First-principles data

HSE06//r²SCAN+rVV10 run on initially bare diamond(100), with symmetric dimers (2×1), after adsorbing 7.9 HCl per nm², removal of one surface atom as CCl2(g), 1.01 nm² cell (remark: not checked against measurements; an upper bound; r2SCAN+rVV10's magnetism here may be an artefact) finished: removal energy of the most easily removed site found, with surface species providing any ligands = 9.39 eV